amorphous In-Zn oxide (In:Zn = 1:3), Zn atom (bonded to 4 O; 3.81 Å from the defect) at an O vacancy (charge +2; the missing O was bonded to 1 In and 3 Zn; nearest metals Zn at 2.4 Å, In at 2.4 Å, Zn at 2.5 Å, Zn at 2.7 Å and Zn at 2.9 Å) / LAK on r2SCAN geometries (remark: such values missed their lab check; a learned potential made the glass; the sign means little, as η is near 1) / QCC C_Q for Zn-67 -15.5 MHz
BeO (beryllium oxide) (P63mc), wurtzite, (0001)[1-100] shear, all other stress components relaxed / r²SCAN / linear-elastic shear modulus 147 GPa
lone P ad-atom on Re(0001) / RPBE (remark: the same calculation in r2SCAN+rVV10 missed its lab check on barriers) / lowest hopping diffusion barrier 0.198 eV
an O vacancy with added S near the interface of SiO2 on the polar faces of 4H-SiC, 0.7 Å into the amorphous SiO2 from interface 2, the C face, (000-1), of 4H-SiC against SiO2 / HISS (remark: one site in one model; the same calculation in HSE06 missed its lab check) / Et − Ev (+1/0), 4H-SiC 0.29 eV
free-standing (011) slab of antipolar orthorhombic (Pbca) Hf0.5Zr0.5O2 with 8 cation layers, indexed with a = 10.0 Å, b = 5.2 Å, c = 5.1 Å, alternating Hf/Zr layers, coverage of 3 H2O per 73 Å² surface cell on each side / r2SCAN+rVV10 (remark: the same calculation in HSE06 missed its lab check; sensitive to the arrangement of H; the k-mesh can miss a band edge) / bulk-referenced IP of the surface with the higher vacuum energy 6.86 eV / bulk-based ionization potential (IP) of the surface with lower E_vac 6.74 eV
H-terminated Si(110) (one H per top-layer Si atom), surface Si atom (bonded to 2 H and 2 Si; 0.2 Å above the adsorbate-free surface's top heavy atom) beside reacted ClF3 (split into Cl (on Si) and 3 × F (on Si)), at a coverage of 0.80/nm² / r2SCAN on r2SCAN+rVV10 geometries (remark: other products may be lower) / ground-state Bader charge of Si 1.33 e / QTAIM charge of Si in the presence of the core hole, including the hole's charge 0.06 e
reaction Ta(Cp)* → Ta(cyclo[CCHCHCHCH])* + H* on Si-terminated TaSi2(10-12) precovered with 11.8 Si per nm², supercell area of 1.53 nm² / harmonic transition-state theory on RPBE//rev-vdW-DF2 / lg(k_fwd/s⁻¹) at 200 °C -8.2 / lg(k_fwd/s⁻¹) at 300 °C -4.5 / lg(k_fwd/s⁻¹) at 400 °C -1.8 / log10 of the reverse rate constant in s⁻¹ at 300 °C, per site at unit coverages -1.2
indium gallium oxide (amorphous, 1 In per 5 Ga), O atom (bonded to 1 In and 2 Ga; 3.25 Å from the defect) at an O vacancy (charge 0; the missing O was bonded to 3 Ga; nearest metals Ga at 1.5 Å, Ga at 1.8 Å, Ga at 2.4 Å, Ga at 2.9 Å and In at 3.6 Å) / r²SCAN (remark: such values missed their lab check; a learned potential made the glass) / ¹⁷O C_Q 5.48 MHz / asymmetry parameter η of the electric field gradient tensor 0.56
wurtzite GaN (P63mc), As on N's site next to B on Ga's site, charge +2, C1 symmetry, local vibrational mode: the 3rd highest of 8, mostly of atoms other than the defect's B / PBEsol at r2SCAN's lattice (remark: may lie within the host's longitudinal optical band) / harmonic wavenumber 752 cm-1
clean (111) surface of Ir, reaction O2 → O* + O* (dissociative adsorption), 1.02 nm² supercell / RPBE//r2SCAN+rVV10 (remark: r2SCAN+rVV10 missed its lab check on barriers) / activation energy with respect to the adsorbed reactant 0.19 eV / transition-state energy relative to the separated reactants -0.51 eV
formation of SiH2F(OH) and H2 from HF and SiH3(OH) in aqueous solution, 1 M in pure H2O, no dissociation, no explicit solvent waters / ωB97M-V/C-PCM//B3LYP-D4 (remark: checked against only a few measurements) / ΔG_rxn at 25 °C -122.9 kJ mol⁻¹
geminal-silanol-terminated α-quartz SiO2(0001) (9.7 OH nm⁻²), etch step (*O)2SiF2 + ClF3(g) → (*O)SiF3 + *OClF2 (ClF3 breaking the Si-O back bond), cell area 1.44 nm² / HSE06-D3(BJ)//r2SCAN+rVV10 (remark: r2SCAN+rVV10 missed its lab check on barriers; a lower path may exist) / reaction barrier measured from the adsorbed initial state 1.63 eV / transition-state energy relative to the separated reactants 1.16 eV / reverse activation energy 0.45 eV / overall activation energy (maximum energy increase from any state to any subsequent state) 1.63 eV